DFT results

monoclinic Y2Si2O7(110) with a bcc Nb(110) overlayer, lattice match 2 by r²SCAN+rVV10 with HSE06 band edges (remark: this method failed a lab check: a barrier's change between two metals on one substrate) -> Ec − EF at the interface 1.51 eV, EF − Ev at the interface 5.10 eV
monolayer HfS2 on W(100) by r²SCAN+rVV10 with HSE06 band edges (remark: the sheet didn't stay whole; this method failed a lab check: a barrier's change between two contacts, against spectra) -> Ec − EF at the interface 0.409 eV, EF − Ev at the interface 1.64 eV